ZnPtNi2 [I4/mmm, tetragonal]; r2SCAN meta-GGA; unscreened free-electron (Drude) plasma energy: 5.28 eV; minimum unscreened plasma energy over polarizations: 5.14 eV; LSPR quality factor −ε′/ε″ (λ = 633 nm): 0.56; α_s (opaque sample): 31 %; visible light transmission (VLT) through a 10 nm film: 21 %; width of the hyperbolic frequency range: 0.00 eV
La2IrZn16 [R3m]; r2SCAN meta-GGA; unscreened free-electron (Drude) plasma energy: 2.96 eV; minimum unscreened plasma energy over polarizations: 2.91 eV; energy of the lowest plasmon mode: 12.94 eV; LSPR quality factor −ε′/ε″ (λ = 633 nm): 0.28; α_s (opaque sample): 34 %; visible light transmission (VLT) through a 10 nm film: 18 %
Ir2HfMg [Fm-3m, cubic]; r2SCAN meta-GGA; unscreened free-electron (Drude) plasma energy: 1.64 eV; energy of the lowest plasmon mode: 16.48 eV; LSPR quality factor −ε′/ε″ (λ = 633 nm): 0.73; α_s (opaque sample): 39 %; visible light transmission (VLT) through a 10 nm film: 40 %; avg. Im ε_inter for λ from 800 to 2500 nm: 63
La2Au3Al [Pmm2]; r2SCAN meta-GGA; unscreened free-electron (Drude) plasma energy: 3.59 eV; minimum unscreened plasma energy over polarizations: 3.02 eV; energy of the lowest plasmon mode: 11.90 eV; LSPR quality factor −ε′/ε″ (λ = 633 nm): 0.57; α_s (opaque sample): 38 %; visible light transmission (VLT) through a 10 nm film: 39 %
RuIrSi2 [Cm]; r2SCAN meta-GGA; unscreened free-electron (Drude) plasma energy: 4.01 eV; minimum unscreened plasma energy over polarizations: 2.82 eV; energy of the lowest plasmon mode: 23.85 eV; α_s (opaque sample): 53 %; visible light transmission (VLT) through a 10 nm film: 29 %; width of the hyperbolic frequency range: 0.00 eV
La2IrCu3Sn4 [P-4m2]; r2SCAN meta-GGA; unscreened free-electron (Drude) plasma energy: 4.07 eV; minimum unscreened plasma energy over polarizations: 3.30 eV; energy of the lowest plasmon mode: 13.33 eV; LSPR quality factor −ε′/ε″ (λ = 633 nm): 0.22; α_s (opaque sample): 41 %; visible light transmission (VLT) through a 10 nm film: 30 %
Al17Au3La5 [I4mm, tetragonal]; r2SCAN meta-GGA; unscreened free-electron (Drude) plasma energy: 2.16 eV; minimum unscreened plasma energy over polarizations: 1.72 eV; energy of the lowest plasmon mode: 13.32 eV; LSPR quality factor −ε′/ε″ (λ = 633 nm): 0.13; α_s (opaque sample): 37 %; visible light transmission (VLT) through a 10 nm film: 19 %
Sc4Pd4Pt5 [I4/m]; r2SCAN meta-GGA; unscreened free-electron (Drude) plasma energy: 3.35 eV; minimum unscreened plasma energy over polarizations: 3.29 eV; energy of the lowest plasmon mode: 10.98 eV; α_s (opaque sample): 44 %; visible light transmission (VLT) through a 10 nm film: 23 %; width of the hyperbolic frequency range: 0.00 eV